Computed values

| Compound | Space group | Case | observed | Theory | Remark | Formation energy from the elements [eV atom⁻¹] |
|---|---|---|---|---|---|---|
| SrLi2Se2 | I41/amd | - | - | LDA | doubtful: it includes the strain energy of another functional's geometry | -1.43 |
| Ba3Lu2S6 | I4/mmm | - | - | vdW-DF2 | doubtful: it includes the strain energy of another functional's geometry | -2.47 |
| Pb2S3TeZn2 | R3m | - | - | MS1 | doubtful: it includes the strain energy of another functional's geometry | -0.43 |
| GePb2Si | R3m | - | - | HSE06 | doubtful: it includes the strain energy of another functional's geometry | 0.36 |
| InMnPt6 | P4/mmm | - | - | MS-B86bl | - | -0.42 |
| FeNbTi3 | C2/m | - | - | OFR2 | doubtful: it includes the strain energy of another functional's geometry | -0.11 |
| AgAlMgSe3 | Cm | 57% unlike-species pairs, Cm ordering | - | SevenNet-l3i5+D3(BJ) (machine-learned potential) | - | -0.70 |
| Br6Tl2W | Fm-3m | - | - | HSE06 | - | -0.66 |
| Cd3SeTe2 | C2/c | - | - | r²SCAN | - | -0.47 |
| AlGaNSb | Cm | 58% unlike-species pairs, Cm ordering | - | PBEsol | - | -0.25 |
| Ba5Ca2Sr3Zn2 | I4mm | 29% unlike-species pairs, I4mm ordering | - | PBEsol | - | -0.03 |
| CIN | Pmmn | - | CIN (R3m): formation enthalpy = 39.71 kcal/mol (298 K) | r2SCAN+D3(BJ) | - | 0.43 |